Fr3KBrCl3 in Amm2 / PET-MAD-S 1.6+D3(BJ) (machine-learned potential) / mean atomic volume 42 Å3/atom
TiHf2S2Se4 in P-1, triclinic / rVV10 / mean atomic volume 24 Å3/atom
PtCoSi in P4/nmm, tetragonal / DFT (r2SCAN) / mean atomic volume 13 Å3/atom
LaBiO3 in R3c, rhombohedral / hybrid DFT (HSE06) / mean atomic volume 18 Å3/atom
TiTaW2 in Imm2 / EAM (force field) / mean atomic volume 17 Å3/atom
FeAl2V in Fmmm, orthorhombic / DFT (r2SCAN) / mean atomic volume 14 Å3/atom
Sn5Co2Lu3La in Cm, monoclinic / DFT (PBEsol) / mean atomic volume 22 Å3/atom
Pb3SeTe2 in Immm / LAK / mean atomic volume 35 Å3/atom